Calculations on the ligand transfer F* + AlCl(CH3)2 → CH3* + AlFCl(CH3), which hands CH3 to the added Al atom (originally bonded to 5 F) on α-AlF$_{3}$(01$\bar{1}$2) decorated with a single added AlF$_{3}$ unit (1.92 nm² cell) with RPBE//r²SCAN+rVV10 (remark: not checked against measurements) yield an energy of the most strongly bound state found (relative to the separated reactants) of -1.83 eV and a reaction energy (from the most strongly bound state found to the separated products) of 1.64 eV.
With HSE06-D3(BJ)//r²SCAN+rVV10, we obtain for the ligand transfer F* + Hhfac → hfac* + HF, which hands hfac to the added Zn atom (originally bonded to 5 F) on ZnF$_{2}$(110) with a single ZnF$_{2}$ unit added (1.65 nm² cell) (remark: not checked against measurements) an energy of the most strongly bound state found (relative to the separated reactants) of -1.80 eV and a reaction energy (from the most strongly bound state found to the separated products) of 0.97 eV.
With RPBE//r²SCAN+rVV10, we obtain for the ligand transfer F* + AlCl(CH3)2 → Cl* + AlF(CH3)2, which hands Cl to a top Zn atom (originally bonded to 4 F and 1 O; already with 1 Cl in place of as many F) on fluorinated wurtzite ZnO(10$\bar{1}$0) with 11.9 F/nm² (1.34 nm² cell) (remark: not checked against measurements; the surface is metastable, as it has a lower form) an energy of the most strongly bound state found (relative to the separated reactants) of -0.96 eV and a reaction energy (from the most strongly bound state found to the separated products) of 0.45 eV.
With r²SCAN+rVV10, we obtain for the ligand transfer F* + Ga(CH3)3 → CH3* + GaF(CH3)2, which hands CH3 to a top Zr atom (originally bonded to 6 F) on β-ZrF4(100) (1.54 nm² cell) (remark: not checked against measurements) an energy of the most strongly bound state found (relative to the separated reactants) of -1.13 eV and a reaction energy (from the most strongly bound state found to the separated products) of 2.14 eV.
With HSE06-D3(BJ)//r²SCAN+rVV10, we obtain for the ligand transfer F* + AlCl(CH3)2 → CH3* + AlFCl(CH3), which hands CH3 to a top Ti atom (originally bonded to 4 O and 2 F) on fluorinated anatase TiO2(101), with 10.3 F per nm² (1.16 nm² cell) (remark: not checked against measurements) an energy of the most strongly bound state found (relative to the separated reactants) of -1.09 eV and a reaction energy (from the most strongly bound state found to the separated products) of 0.97 eV.
Calculations on the ligand transfer F* + AlCl(CH3)2 → Cl* + AlF(CH3)2, which hands Cl to a top Hf atom (originally bonded to 6 F) on HfF$_{4}$($\bar{1}$11) slab (1.78 nm² cell) with HSE06-D3(BJ)//r²SCAN+rVV10 (remark: not checked against measurements) yield an energy of the most strongly bound state found (relative to the separated reactants) of -1.75 eV and a reaction energy (from the most strongly bound state found to the separated products) of 1.72 eV.